Calculated properties

We ran r²SCAN+rVV10 on the band of the symmetric Si-O stretch of O bonded to C and Si (mixed with the skeletal bend at Si bonded to C and three O; one mode per cell) at the reacting site after the step O-H* + Si(nPr)(OMe)3 → O-Si(nPr)(OMe)2* + MeOH on SiO2(101) (α-cristobalite, 4.9 single silanols/nm²) (1.6 nm² per periodic cell) (remark: not checked against measurements; the product may have lower forms) and found that its absolute IR intensity A per cell (E-field perpendicular to the surface) is 22 km/mol.
We ran rev-vdW-DF2 on the band of the symmetric Si-C stretch of CH3 bonded to Si (one mode per cell) at the reacting site before the step SiMe3* → SiMe2* + Me* (earlier: SiMe3(NMe2) dissociates at its bond to NMe2) on uncovered (111) face of iridium (1.0 nm² per periodic cell) (remark: not checked against measurements) and found that its absolute IR intensity A per cell (E-field perpendicular to the surface) is 7.6 km/mol.
We ran rev-vdW-DF2 on the band of the rock of CH3 bonded to C (mixed with the C-C stretch of CH3 bonded to C; the 3rd highest in wavenumber of 8 such; 2 modes per cell) at the reacting site after the step SiH3(NiPr2) → SiH3* + NiPr2* on uncovered (110) face of molybdenum (1.1 nm² per periodic cell) (remark: not checked against measurements; the product may have lower forms) and found that its absolute IR intensity A per cell (E-field perpendicular to the surface) is 0.1 km/mol.
When the band of the symmetric Si-C stretch of CH3 bonded to Si (one mode per cell) at the reacting site after the step O-H* + SiMe3(NMe2) → O-SiMe3* + HNMe2 on hydroxylated hexagonal La2O3(0001), with 10.0 OH per nm² (1.2 nm² cell) is calculated with DFT-PBEsol (remark: not checked against measurements; one of several forms of this termination; the product may have lower forms), the absolute IR intensity A per cell (E-field perpendicular to the surface) is 0.4 km/mol.
When the band of the S-C stretch of CH2 bonded to C and S (one mode per cell) at the reacting site after the step EtSH → SEt* + H* (EtSH dissociates at a bond to H) on uncovered (111) face of copper (0.9 nm² per periodic cell) is calculated with DFT-PBEsol (remark: not checked against measurements; the product may have lower forms), the absolute IR intensity A per cell (E-field perpendicular to the surface) is 0.2 km/mol.
We ran r²SCAN+rVV10 on the band of the bend of OH bonded to Ga and In (the lower in wavenumber of 2 such; one mode per cell) at the reacting site before the step O-AlCl2* + H2O → O-AlCl(OH)* + HCl (earlier: AlCl3 monomer binds at O-H and loses Cl as HCl) on amorphous InGaZnO4 surface with 6.9 OH groups per nm² (1.2 nm² per periodic cell) (remark: not checked against measurements; one small patch, and a learned potential made the glass) and found that its absolute IR intensity A per cell (E-field perpendicular to the surface) is 1.0 km/mol.
When the band of the skeletal bend at Mo bonded to three N and Si (mixed with the skeletal bend at C bonded to three C and N; the higher in wavenumber of 2 such; 2 modes per cell) at the reacting site after the step Si-H* + Mo(NtBu)2(NMe2)2 → Si-Mo(NtBu)2(NMe2)* + HNMe2 on H-terminated Si(100)-(2×1) (one H per dimer atom) (1.2 nm² per periodic cell) is calculated with r²SCAN+rVV10 (remark: not checked against measurements; the product may have lower forms), the absolute IR intensity A per cell (E-field perpendicular to the surface) is 0.4 km/mol.
We ran r²SCAN+rVV10 on the band of the antisymmetric Ru-C stretch of CH2 bonded to three Ru (mixed with the twist of CH2 bonded to three Ru; the higher in wavenumber of 2 such; one mode per cell) at the reacting site after the step Me* → CH2* + H* (earlier: Me is adsorbed alone) on uncovered (0001) face of ruthenium (1.0 nm² per periodic cell) (remark: not checked against measurements; the product may have lower forms) and found that its absolute IR intensity A per cell (E-field perpendicular to the surface) is 0.0 km/mol.
We ran rev-vdW-DF2 on the band of the symmetric Pt-O stretch of O bonded to three Pt (mixed with the Pt-O stretch of O bonded to Pt and Ru; one mode per cell) at the reacting site after the step RuO4 → RuO3* + O* on uncovered (111) face of platinum (1.1 nm² per periodic cell) (remark: not checked against measurements; the product may have lower forms) and found that its absolute IR intensity A per cell (E-field perpendicular to the surface) is 1.8 km/mol.
We ran r²SCAN+rVV10 on the band of the rock of CH3 bonded to C (mixed with the rock of CH2 bonded to C and N; the 2nd highest in wavenumber of 3 such; one mode per cell) at the reacting site after the step Ge-H* + Hf(NEtMe)4 → Ge-Hf(NEtMe)3* + HNEtMe on H-terminated Ge(100)-(2×1) (one H per dimer atom) (1.3 nm² per periodic cell) (remark: not checked against measurements; the product may have lower forms) and found that its absolute IR intensity A per cell (E-field perpendicular to the surface) is 0.2 km/mol.
We ran rev-vdW-DF2 on the band of the umbrella of CH3 bonded to C (one mode per cell) at the reacting site after the step N-H* + Ru(EtCp)(dmpd) → N-Ru(EtCp)* + Hdmpd (dmpd = 2,4-dimethylpentadienyl) on β-Si3N4(0001) with NH2 and NH coverages of 6.0 and 6.0 nm⁻² (1.5 nm² per periodic cell) (remark: not checked against measurements; the product may have lower forms) and found that its absolute IR intensity A per cell (E-field perpendicular to the surface) is 2.0 km/mol.
When the band of the bend of CH bonded to two C and Ru (mixed with the C-C stretch of CH bonded to two C and Ru; the 3rd highest in wavenumber of 5 such; 2 modes per cell) at the reacting site after the step O-H* + RuCp2 → O-Ru(C5H5)* + CpH on hydroxylated α-Al2O3(0001), with 15.3 bridging OH per nm² (1.4 nm² cell) is calculated with r²SCAN+rVV10 (remark: not checked against measurements; the product may have lower forms), the absolute IR intensity A per cell (E-field perpendicular to the surface) is 0.2 km/mol.